Relaxed structures from a DFT study of the step BCl3(g) → BCl2* + Cl* (at two bonded surface atoms (bare Si and bare Si)) on otherwise H-covered Si(110)

They can include metastable forms, forms that only their symmetry keeps from distorting, and reference structures, such as a clean host or a free molecule. Many lattices were held, and may come from another functional. Learned potentials proposed many of the starting structures, and made any amorphous part.

A slab (1 B, 3 Cl, 22 H and 60 Si atoms), relaxed in r2SCAN+rVV10 with the first 24 atoms held:
86
Lattice="11.5311 0 0 0 10.8716 0 0 0 22" pbc="T T F"
H 0 0.499 4.75
H 3.844 0.499 4.75
H 7.687 0.499 4.75
H 1.922 3.578 4.75
H 5.766 3.578 4.75
H 9.609 3.578 4.75
H 0 5.934 4.75
H 3.844 5.934 4.75
H 7.687 5.934 4.75
H 1.922 9.014 4.75
H 5.766 9.014 4.75
H 9.609 9.014 4.75
Si 0 1.359 5.967
Si 3.844 1.359 5.967
Si 7.687 1.359 5.967
Si 1.922 2.718 5.967
Si 5.766 2.718 5.967
Si 9.609 2.718 5.967
Si 0 6.795 5.967
Si 3.844 6.795 5.967
Si 7.687 6.795 5.967
Si 1.922 8.154 5.967
Si 5.766 8.154 5.967
Si 9.609 8.154 5.967
Si 3.845 0.004 7.893
Si 1.926 4.076 7.877
Si 5.763 4.076 7.88
Si 9.608 4.081 7.874
Si 0.003 5.433 7.876
Si 3.844 5.436 7.879
Si 7.684 5.435 7.879
Si 1.926 9.515 7.877
Si 5.763 9.514 7.878
Si 9.608 9.515 7.874
Si 0.001 10.868 7.872
Si 7.685 10.869 7.873
Si 0.001 1.364 9.778
Si 3.844 1.354 9.833
Si 7.686 1.359 9.785
Si 1.924 2.716 9.793
Si 5.764 2.715 9.8
Si 9.609 2.717 9.784
Si 0.003 6.8 9.787
Si 3.844 6.791 9.8
Si 7.683 6.798 9.795
Si 1.926 8.156 9.792
Si 5.76 8.156 9.795
Si 9.609 8.15 9.785
Si 11.528 0.014 11.692
Si 1.912 4.08 11.703
Si 5.769 4.082 11.716
Si 9.611 4.086 11.691
Si 3.838 5.431 11.721
Si 7.693 5.438 11.713
Si 11.529 5.445 11.703
Si 1.91 9.517 11.709
Si 5.77 9.498 11.727
Si 9.618 9.518 11.693
Si 7.69 10.861 11.692
Si 3.845 10.853 11.766
Si 7.714 1.352 13.597
Si 11.514 1.376 13.6
Si 1.906 2.722 13.611
Si 5.773 2.665 13.593
Si 9.606 2.729 13.596
Si 3.83 6.805 13.624
Si 7.718 6.802 13.62
Si 11.527 6.808 13.614
Si 1.914 8.148 13.607
Si 5.778 8.109 13.621
Si 9.618 8.164 13.603
Si 3.821 1.366 13.695
H 7.754 0.482 14.806
H 11.462 0.484 14.792
H 1.895 3.599 14.821
H 9.599 3.591 14.816
H 11.519 5.937 14.828
H 3.78 5.956 14.847
H 7.775 5.952 14.842
H 1.912 9.022 14.819
H 5.789 8.978 14.83
H 9.618 9.036 14.817
Cl 5.797 3.827 15.332
B 3.818 0.643 15.597
Cl 5.284 0.254 16.459
Cl 2.335 0.619 16.527

A slab (1 B, 3 Cl, 22 H and 60 Si atoms), relaxed in rev-vdW-DF2 with the first 24 atoms held:
86
Lattice="11.5311 0 0 0 10.8716 0 0 0 22" pbc="T T F"
H 0 0.499 4.75
H 3.844 0.499 4.75
H 7.687 0.499 4.75
H 1.922 3.578 4.75
H 5.766 3.578 4.75
H 9.609 3.578 4.75
H 0 5.934 4.75
H 3.844 5.934 4.75
H 7.687 5.934 4.75
H 1.922 9.014 4.75
H 5.766 9.014 4.75
H 9.609 9.014 4.75
Si 0 1.359 5.967
Si 3.844 1.359 5.967
Si 7.687 1.359 5.967
Si 1.922 2.718 5.967
Si 5.766 2.718 5.967
Si 9.609 2.718 5.967
Si 0 6.795 5.967
Si 3.844 6.795 5.967
Si 7.687 6.795 5.967
Si 1.922 8.154 5.967
Si 5.766 8.154 5.967
Si 9.609 8.154 5.967
Si 3.845 0.008 7.908
Si 7.685 0.001 7.887
Si 1.927 4.073 7.891
Si 5.762 4.073 7.894
Si 9.608 4.078 7.887
Si 0.003 5.436 7.89
Si 3.844 5.44 7.893
Si 7.684 5.439 7.893
Si 1.926 9.512 7.89
Si 5.762 9.511 7.893
Si 9.608 9.511 7.888
Si 0.001 10.87 7.885
Si 0.001 1.363 9.803
Si 7.686 1.356 9.812
Si 1.924 2.719 9.819
Si 5.764 2.717 9.827
Si 9.609 2.719 9.81
Si 0.002 6.798 9.813
Si 3.844 6.789 9.827
Si 7.681 6.796 9.822
Si 1.925 8.159 9.818
Si 5.759 8.159 9.823
Si 9.608 8.153 9.811
Si 3.844 1.351 9.862
Si 11.528 0.019 11.73
Si 1.912 4.076 11.742
Si 9.611 4.082 11.729
Si 11.529 5.45 11.742
Si 1.908 9.513 11.749
Si 9.619 9.514 11.731
Si 7.69 10.864 11.731
Si 5.769 4.08 11.756
Si 3.836 5.434 11.761
Si 7.695 5.442 11.752
Si 5.771 9.493 11.769
Si 3.844 10.854 11.808
Si 5.771 2.661 13.644
Si 7.717 1.347 13.655
Si 11.512 1.373 13.655
Si 1.905 2.727 13.669
Si 9.606 2.737 13.653
Si 3.829 6.8 13.682
Si 7.721 6.797 13.677
Si 11.525 6.804 13.672
Si 5.779 8.108 13.678
Si 1.914 8.152 13.665
Si 9.618 8.172 13.661
Si 3.817 1.357 13.757
H 11.458 0.461 14.848
H 7.757 0.459 14.866
H 1.893 3.623 14.88
H 9.601 3.619 14.875
H 3.775 5.929 14.906
H 7.782 5.926 14.899
H 11.517 5.912 14.886
H 1.91 9.043 14.879
H 5.792 8.994 14.889
H 9.618 9.064 14.876
Cl 5.795 3.837 15.398
B 3.812 0.631 15.662
Cl 5.283 0.234 16.528
Cl 2.324 0.62 16.597

A slab (1 B, 3 Cl, 22 H and 60 Si atoms), relaxed in PBEsol with the first 24 atoms held:
86
Lattice="11.5311 0 0 0 10.8716 0 0 0 22" pbc="T T F"
H 0 0.499 4.75
H 3.844 0.499 4.75
H 7.687 0.499 4.75
H 1.922 3.578 4.75
H 5.766 3.578 4.75
H 9.609 3.578 4.75
H 0 5.934 4.75
H 3.844 5.934 4.75
H 7.687 5.934 4.75
H 1.922 9.014 4.75
H 5.766 9.014 4.75
H 9.609 9.014 4.75
Si 0 1.359 5.967
Si 3.844 1.359 5.967
Si 7.687 1.359 5.967
Si 1.922 2.718 5.967
Si 5.766 2.718 5.967
Si 9.609 2.718 5.967
Si 0 6.795 5.967
Si 3.844 6.795 5.967
Si 7.687 6.795 5.967
Si 1.922 8.154 5.967
Si 5.766 8.154 5.967
Si 9.609 8.154 5.967
Si 3.845 0.006 7.895
Si 1.926 4.076 7.878
Si 5.762 4.075 7.881
Si 9.608 4.081 7.875
Si 0.003 5.433 7.878
Si 3.844 5.437 7.879
Si 7.684 5.435 7.879
Si 1.926 9.515 7.877
Si 5.762 9.514 7.879
Si 9.608 9.514 7.875
Si 0.001 10.868 7.873
Si 7.685 10.869 7.874
Si 0.001 1.363 9.781
Si 3.844 1.354 9.837
Si 7.686 1.359 9.788
Si 1.924 2.716 9.795
Si 5.764 2.715 9.802
Si 9.609 2.716 9.785
Si 0.003 6.801 9.789
Si 3.844 6.792 9.801
Si 7.682 6.798 9.796
Si 1.926 8.157 9.794
Si 5.76 8.157 9.797
Si 9.609 8.151 9.787
Si 11.528 0.013 11.697
Si 1.912 4.079 11.705
Si 5.768 4.083 11.718
Si 9.612 4.085 11.693
Si 3.837 5.432 11.722
Si 7.694 5.439 11.715
Si 11.529 5.446 11.706
Si 1.911 9.516 11.714
Si 5.771 9.498 11.729
Si 9.618 9.516 11.697
Si 7.689 10.862 11.695
Si 3.846 10.855 11.77
Si 7.713 1.353 13.602
Si 11.516 1.376 13.605
Si 1.906 2.721 13.615
Si 5.772 2.667 13.597
Si 9.607 2.729 13.6
Si 3.833 6.803 13.627
Si 7.716 6.799 13.624
Si 11.527 6.807 13.618
Si 1.916 8.146 13.613
Si 5.778 8.109 13.624
Si 9.617 8.162 13.608
Si 3.82 1.363 13.704
H 7.744 0.476 14.825
H 11.471 0.479 14.812
H 1.892 3.608 14.834
H 9.601 3.601 14.829
H 11.52 5.925 14.841
H 1.913 9.031 14.834
H 5.788 8.99 14.843
H 9.618 9.045 14.831
H 3.793 5.936 14.857
H 7.763 5.932 14.853
Cl 5.801 3.837 15.337
B 3.817 0.634 15.6
Cl 5.278 0.208 16.453
Cl 2.335 0.63 16.529
